{"compound": "zinc-blende thallium phosphide", "system": "temperature: 300", "method": "Boltzmann equation in PBEsol", "remark": "without scattering by electrons; metallic, and in good metals electrons carry most of the heat; the lattice part leaves out scattering by electrons, so may be too high", "directionally averaged lattice thermal conductivity κ_l at 300 K from the phonon BTE with PBEsol force constants [W/m-K]": 21.05, "smallest eigenvalue of κ_lat (PBEsol, phonon BTE, T = 300 K) [W/m-K]": 21.05, "κ_L,max/κ_L,min at 300 K from the PBEsol phonon BTE": 1.00}
{"compound": "Zr2NiSi", "space_group": "P2_1/m", "method": "r2SCAN", "Drude plasma frequency calculated with r2SCAN [eV]": 3.31, "line resistivity at 8 nm linewidth and 300 K (square cross-section, r2SCAN) [μΩ cm]": 51.2, "ρ_ph(77 K) from Ziman's formula with r2SCAN [μΩ cm]": 8.73, "τ_Drude(300 K) [fs]": 7.58, "phonon-limited (1/ρ)(dρ/dT) at T = 300 K from r2SCAN [% per K]": 0.367, "ratio of the largest to the smallest principal resistivity calculated with r2SCAN": 2.04}